compound, system, theory, remark, result
α-quartz SiO2(10-10) with 7.6 vicinal silanols per nm², "etch step (*O)3Si(OH) + HCl(g) → (*O)3SiCl + H2O(g) (HCl replacing OH), 1.31 nm² cell", HSE06-D3(BJ)//r2SCAN+rVV10 with a ωB97M-V cluster correction, r2SCAN+rVV10 missed its lab check on barriers, activation energy E_a with respect to the adsorbed reactant state 1.44 eV; saddle-point energy relative to the separated-reactant asymptote 1.03 eV; transition-state energy relative to the adsorbed products 1.06 eV
otherwise clean 2×1-reconstructed Si(001) under an in-plane strain of −1.5%, "reaction H* + H* → H2(g) (recombinative desorption) at the two atoms of one dimer (Si-H and Si-H), 2.29 nm² cell", r2SCAN+rVV10, this method missed its lab check on barriers, forward activation energy 2.46 eV; barrier for the back reaction of the adsorbed products 0.47 eV